Computed values

Crystal  Symmetry  Case  Method  Remark  Result
gaseous GeCl2(CO)  -  -  PBE0-D3(BJ)  -  total dipole moment 2.75 D; HOMO eigenvalue -7.92 eV; computed H-L gap 5.67 eV; zero-point energy (ZPE) 22.4 kJ/mol; standard molar entropy at 298 K 377 J/(mol K); harmonic frequency of the mode with the highest IR intensity 362 1/cm
O interstitial in amorphous In-Ga-O (In:Ga = 1:2)  -  at a site where it rests at charge 0 as a peroxide ion, with O bonded to Ga at 1.95 Å, In at 2.18 Å, and O bonded to In at 2.14 Å, In at 2.15 Å, Fermi level at the conduction band minimum, against ½O2  HISS  a learned potential made the glass; not checked against measurements, and a related check on crystals missed; one site in one model  formation energy at charge 0 0.37 eV
YNi2B2C  I4/mmm  r2SCAN structure  DFT (r2SCAN)  -  average Fermi velocity 4.49 ×10⁵ m/s
amorphous In-Ga-Zn oxide (In:Ga:Zn = 4:2:3)  -  O atom (bonded to 2 In and 2 Zn; 3.86 Å from the defect) at interstitial H (charge -1; as H on metal; nearest metals In at 1.8 Å, Zn at 1.8 Å, Ga at 2.8 Å, In at 2.9 Å and Zn at 3.0 Å)  HSE06 on r²SCAN geometries  such values missed their lab check; a learned potential made the glass; usually not the lowest form at this charge  C_Q(¹⁷O) -1.78 MHz
gas-phase dissociative ionization e⁻ + Ga(EtCp)Me2 → Ga(EtCp)Me⁺ + CH3 + 2 e⁻  -  -  r²SCAN-D4//ωB97X-D3(BJ)  not checked against measurements  thermodynamic threshold energy at 0 K 8.21 eV
Sr-doped anatase TiO2 with 1 Sr substituting for Ti and 1 oxygen vacancy per 12 formula units  -  lowest arrangement found, stress-free, space group P1  HSE06 on r²SCAN+rVV10 geometries  not checked against measurements; the anatase cell is partly reconstructed  computed band gap 4.26 eV
amorphous HfO2 with 6.7 OH/nm²  -  reaction [C4H10N]* + HfCl4 → Cl* + [C4H10N]HfCl3 at a full inhibitor layer of butylamine (bound by BuNH2 + OH* → C4H10N* + H2O; 4.2 per nm²), 1.19 nm² cell, gas at 10 Pa  transition-state theory on rev-vdW-DF2//r²SCAN+rVV10  not checked against measurements; one patch of a glass that a learned potential made; with estimated vibrations  log10 of the net rate per site in s⁻¹ at 150 °C, for this reaction in the absence of competing ones -5.6; log10 of the net rate per site in s⁻¹ at 250 °C, for this reaction in the absence of competing ones -4.9; log10 of the net rate per site in s⁻¹ at 350 °C, for this reaction in the absence of competing ones -4.3
the aqueous equilibrium [Zn(H2O)6]²⁺ + F⁻ ⇌ [ZnF(H2O)5]⁺ + H2O  -  -  r²SCAN-D4/SMD//B3LYP-D4 with no outer waters  the same calculation in ωB97M-V/SMD missed its lab check; the method's mean absolute error on like measurements is 8.8 log units  log10 K_assoc at T = 25 °C 14.2
amorphous InGaZnO4  -  O atom (of a hydroxyl; neighbours Ga at 1.94 Å (which has 5 O), Zn at 2.25 Å (5 O), In at 2.39 Å (5 O); H at 0.969 Å; 0.97 Å from the defect) at an O vacancy holding two H (charge +2; as one H on metal and a hydroxyl; the missing O was bonded to 3 In and 1 Zn; nearest metals In at 2.0 Å, In at 2.3 Å, In at 2.4 Å, Zn at 2.4 Å and Zn at 3.0 Å)  LAK ΔSCF on r²SCAN geometries  a learned potential made the glass; without the cell's charged background, about 0.2 eV higher per unit of positive charge  core-electron binding energy shift ΔCEBE of O 1s from the O mean in the defect-free film 2.05 eV
Si(100)-(2×1) with one Cl on each dimer atom and adsorbed HfBr4  -  coverage 0.85 per nm², intact  r²SCAN+rVV10  at best metastable, as a reacted form is lower in r2SCAN+rVV10  distortion energy of the surface on adsorption 0.00 eV; adsorbate strain energy (distortion/interaction analysis) 0.00 eV; interaction term of the adsorption energy, with adsorbate and surface in their deformed geometries -0.37 eV; ΔEc,nl on adsorption (nonlocal dispersion term) -0.28 eV; ZPE change on adsorption 0.01 eV; largest harmonic wavenumber of the adsorbed species 276 1/cm
thermal atomic layer deposition of molybdenum on the Mo(110) surface using sequential pulses of Mo(EtCp)2H2 and N2H4  -  doses: 10 Pa for 2 s then 100 Pa for 10 s, with 5 s purges  a mean-field microkinetic model on r²SCAN+rVV10//rev-vdW-DF2 (worse than guessing on published processes)  this model missed its lab check; the precursor already loosens a ligand as it lands; the model has no sink for the precursor's carbon, so any that stays limits growth; saturation is unsure, as dense layers rebuild the surface; no growth of Mo, with solid MoN favoured; that may be false, as this functional puts deposition too far uphill; not yet steady  net Mo GPC at 100 °C 0.00 atoms/nm²
gas-phase EI fragmentation AlCl2(PH3) + e⁻ → [AlCl(PH3)]⁺ + Cl + 2e⁻  -  -  CCSD(T)//ωB97X-D3(BJ)  not checked against measurements  thermodynamic threshold energy at 0 K 11.01 eV
CuAl2  I4/mcm  V_Cu–C complex, C next to 5 Al  r²SCAN+rVV10 on rescaled r²SCAN geometries  not checked against measurements  binding energy of interstitial carbon to the vacancy excluding ZPE (positive for attraction) 0.41 eV; trapping energy of interstitial carbon at the vacancy (positive if trapping is favourable, including r2SCAN zero-point energy) 0.41 eV
OH-terminated α-cristobalite SiO2(101) bearing 4.9 single Si–OH groups per square nanometer  -  Hf atom (in C8H23HfN4; bonded to 4 N, and to 2 O of the surface) of the adsorbed product of the step O-Hf(NEtMe)3* + Me2NNH2 → O-Hf(NEtMe)2(NHNMe2)* + HNEtMe (earlier: Hf(NEtMe)4 binds at O-H and loses NEtMe as HNEtMe), coverage 0.61 per nm²  HSE06 ΔSCF on r²SCAN+rVV10 geometries  its lab check passed, but had no case like this; its calibration, in a metal, may not carry over; the product may have lower forms; less sure for a transition metal in a compound  Hf 4f7/2 core-electron binding energy (CEBE) from the adsorbate-free substrate's vacuum level on a scale anchored to one measured line 20.79 eV
ZrBe2  P6/mmm  r2SCAN structure  LAK  the lattice has imaginary phonons at 295 K in one or more functionals  average Fermi velocity 5.13 ×10⁵ m/s
supported Au_5 cluster on the θ-TaN(0001) surface with a complete NH layer in the next N positions  -  lowest form found, unreacted with the surface  r²SCAN+rVV10  this method missed its lab check; a larger cell may hold a lower, longer shape; the program warned about an electronic state; the slab's magnetism may be an artefact; an idealized termination  binding energy per atom relative to isolated adatoms (positive = bound) 1.04 eV; detachment energy of one atom to an isolated adatom 1.35 eV; E_form per atom (vs. bulk metal) 1.47 eV; mean adsorption energy per atom relative to free atoms (positive = exothermic) 2.35 eV; reaction energy for dissociation into adsorbed fragments of 3 and 2 atoms 1.32 eV